HSE06 hybrid DFT predicts that B on C's site next to B on Si's site in 4H-SiC [P63mc] (in its lowest form at each charge) (remark: the pair may not be bound; not checked against measurements) has a formation energy relative to the unstrained crystal at -1.5% hydrostatic volume strain, charge -2, Fermi energy at the valence band edge of -21 meV, a formation energy relative to the unstrained crystal at +1.5% hydrostatic volume strain, charge -2, Fermi energy at the valence band edge of 15 meV, a ΔE_form (-2% biaxial strain, (001) plane, q = -2, E_F at VBM) of -226 meV, a ΔE_form (+2% biaxial strain, (001) plane, q = -2, E_F at VBM) of -167 meV, a ΔE_form (-1% strain, uniaxial stress ∥ [100], q = -2, E_F at VBM, most stable orientation) of -150 meV and a ΔE_form (+1% strain, uniaxial stress ∥ [100], q = -2, E_F at VBM, most stable orientation) of -68 meV.